Simulation summary

According to r2SCAN meta-GGA, Si diffusion along the coincidence interface of Ru(0001) with Si-terminated 3C-SiC(111) (matched at 4:3 surface cells, rotated by 30°, SiC strained by 1.4% and 1.4%) (remark: this method missed its lab check; an idealized interface) has an energy of substitutional Si above the most favourable Si configuration there of 0.00 eV, an energy of the Si_Ru–v_Ru pair above the most favourable Si configuration there of 1.80 eV and an energy penalty for Si as an interstitial or interstitialcy relative to its most stable state there of 2.37 eV.
According to r2SCAN meta-GGA, Si diffusion in fcc Cu along the Σ3 (112) symmetric tilt grain boundary with tilt axis [1-10] (remark: this method missed its lab check) has an energy of substitutional Si above the most favourable Si configuration there of 0.00 eV, an energy of the Si_Cu–v_Cu pair above the most favourable Si configuration there of 0.67 eV and an energy penalty for Si as an interstitial or interstitialcy relative to its most stable state there of 1.04 eV.
At the DFT (PBEsol) level, Si diffusion in fcc Ir along the Σ3 (111) symmetric tilt grain boundary with tilt axis [1-10] (remark: the same calculation in r2SCAN missed its lab check) shows an energy of substitutional Si above the most favourable Si configuration there of 0.00 eV and an energy of the Si_Ir–v_Ir pair above the most favourable Si configuration there of 1.41 eV.
According to DFT (PBEsol), Si diffusion along the coincident-site Mo(110)/TaN(0001) heterointerface (Ta-terminated, WC-type TaN) (15:14 surface unit cells, twist angle 0.4°, in-plane strain in TaN of 1.4% and -0.7%) (remark: the same calculation in r2SCAN missed its lab check; an idealized interface) has an energy of substitutional Si above the most favourable Si configuration there of 0.00 eV, an energy of the Si_Mo–v_Mo pair above the most favourable Si configuration there of 2.69 eV and an energy penalty for Si as an interstitial or interstitialcy relative to its most stable state there of 3.07 eV.